Ta10Al6B (P-31m) was studied in r²SCAN, where its G equals 104 GPa and its elastic modulus (E) equals 263 GPa.